First-principles data

crystal  symmetry  method  result
K2ZnPt2O6  C2/m, no. 12  r2SCAN meta-GGA  average K Bader charge 0.86 e; average Zn Bader charge 1.32 e; average Pt Bader charge 1.54 e; average O Bader charge -1.02 e
Mg2Ag5Al  Pbam  r2SCAN meta-GGA  average Mg Bader charge 1.58 e; average Ag Bader charge -0.83 e; average Al Bader charge 0.98 e
Ca2Co17  R-3m  r2SCAN meta-GGA  average Ca Bader charge 1.34 e; average Co Bader charge -0.16 e
Mg2Hf3Pt3  P63/mcm  r2SCAN meta-GGA  average Mg Bader charge 1.57 e; average Hf Bader charge 1.56 e; average Pt Bader charge -2.61 e
Sr2CuWO6  I4/mmm  r2SCAN+U  average Sr Bader charge 1.66 e; average Cu Bader charge 1.30 e; average W Bader charge 3.17 e; average O Bader charge -1.30 e
SrRuRhB2  I-4m2, no. 119  r2SCAN meta-GGA  average Sr Bader charge 1.43 e; average Ru Bader charge -0.39 e; average Rh Bader charge -0.54 e; average B Bader charge -0.25 e
rhombohedral cesium germanium bromide  -  r2SCAN+rVV10  average Cs Bader charge 0.87 e; average Ge Bader charge 0.97 e; average Br Bader charge -0.62 e
C18H12  P2_1/c, no. 14  r2SCAN+rVV10  average C Bader charge -0.04 e; average H Bader charge 0.06 e